Computed values

| Compound | Functional | Remark | Thermodynamic threshold (T = 0 K) [eV] |
|---|---|---|---|
| gas-phase Br⁺ formation via e⁻ + FeBr → Fe + Br⁺ + 2e⁻ | CCSD(T)//ωB97X-D3(BJ) | not checked against measurements; includes a large, rough spin-orbit shift; a ground state's spin is unsure | 14.50 |
| gas-phase dissociative electron attachment e⁻ + ZrCl3(OMe) → ZrCl3 + OCH3⁻ | r²SCAN-D4//ωB97X-D3(BJ) | not checked against measurements | 3.44 |